DFT results

Formula; Theory; Remark; Result
germanium incorporated at one Si lattice site 1.9 Å beneath the NbSi2(10-12) surface (Si-terminated); r2SCAN+rVV10 on rescaled rev-vdW-DF2 geometries; the same calculation in rev-vdW-DF2 missed its lab check on pure metals; "reaction energy ΔE for host + Ge(s) → Ge-substituted host + Si(s) 0.47 eV; segregation energy E_seg with respect to the same type of site at a depth of 4.1 Å (negative if this site is favoured) 0.09 eV"
N substituting for one Si atom at a depth of 4.4 Å in Co/Si-terminated CoSi(100); BEEF-vdW on rescaled rev-vdW-DF2 geometries; "the same calculation in rev-vdW-DF2 missed its lab check on pure metals; the clean slab may be magnetic"; E_subst for N replacing Si, with μ(N) = E(NH3, gas) − (3/2)E(H2, gas) and μ(Si) = E(solid Si) per atom 4.58 eV